First-principles data

1. free-standing ZrO₂ slab (parent phase: monoclinic P21/c, orientation: (010), cation layers: 6), biaxially strained by +3%, no adsorbates: one-shot HSE06 on r2SCAN+rVV10 orbitals and geometries (remark: not checked against measurements) surface energy per unit area (mean of both faces, relative to the equally strained crystal) 1.62 J/m2, energy relative to the unstrained bulk monoclinic (P21/c) phase 522.3 meV per cation, parent-crystal energy at the film's strain, referenced to the bulk monoclinic P21/c phase at zero strain 44.1 meV per cation
2. free-standing (010) slab of polar orthorhombic (Pca21) Hf₀.₅Zr₀.₅O₂ with 6 cation layers, spontaneous polarization along c, Hf/Zr/Hf/Zr plane sequence, top and bottom surfaces each with 2 HCl added per 27 Å²: r2SCAN on r2SCAN+rVV10 geometries (remark: not checked against measurements) surface energy per unit area (mean of both faces, relative to the crystal and free HCl at 0 K) -0.25 J/m2, total energy referenced to the bulk monoclinic (P21/c) crystal and isolated HCl molecules at T = 0 K -15.1 meV per cation, E(parent bulk) − E(monoclinic P21/c bulk) 54.6 meV per cation, adsorption energy per HCl relative to the bare film (negative if favorable) -1.835 eV
3. free-standing (111) slab of polar orthorhombic (Pca21) HfO₂ with 5 cation layers, polar axis ∥ c, O→N substitution on the (+) face and H⁺ added on the (−) face, 1 each per cell (45 Å²): r2SCAN+rVV10 (remark: not checked against measurements) surface energy per unit area (mean of both faces, relative to the crystal and free NH3 and H2O at 0 K) 1.87 J/m2, energy measured from bulk monoclinic (P21/c) and reservoirs of free NH₃ and H₂O at 0 K 568.4 meV per cation, E(parent bulk) − E(monoclinic P21/c bulk) 44.8 meV per cation, E(modified film + released H₂O) − E(bare film + consumed NH₃), per pair of charges added to the faces 0.586 eV